First-principles data

Within transition-state theory on HSE06-D3(BJ)//r²SCAN+rVV10, tetrakis(ethylmethylamido)hafnium adsorbed on amorphous SiO2 with 4.1 OH per nm² (1.45 nm² cell) (remark: not checked against measurements; one patch of a glass that a learned potential made; the slab has a lower form) is found to have an Arrhenius activation energy of molecular desorption at 250 °C of 1.39 eV, a base-10 logarithm of the rate constant for desorption of the intact molecule in s⁻¹ at 150 °C of 5.3, a base-10 logarithm of the rate constant for desorption of the intact molecule in s⁻¹ at 250 °C of 8.5, a base-10 logarithm of the rate constant for desorption of the intact molecule in s⁻¹ at 350 °C of 10.7 and a base-10 logarithm of the rate constant for desorption of the intact molecule in s⁻¹ at 450 °C of 12.2.